First-principles data

* TiZn2Al (P4/mmm), (110) surface: DFT-r2SCAN specific surface energy 1.90 J m⁻²
* Fe7Rh(3 2 1) surface (Im-3m): DFT-r2SCAN specific surface energy 2.58 J m⁻²
* Sc3ZrO(1 0 0) surface (Cm): DFT-r2SCAN specific surface energy 1.46 J m⁻²
* Zn17W18MoN36 (P-3m1), (0001) surface: DFT-r2SCAN specific surface energy 1.68 J m⁻²
* La2IrGa(2 0 -1) surface (P21/m): DFT-r2SCAN specific surface energy 0.76 J m⁻²
* AlZr6N4 (Cmcm), (130) surface: DFT-r2SCAN specific surface energy 1.59 J m⁻²
* HfTi3(0001) surface (P63/mmc): r2SCAN+rVV10 specific surface energy 2.33 J m⁻²
* MgCu2Ga3(0 0 1) surface (P4mm): DFT-r2SCAN specific surface energy 0.89 J m⁻²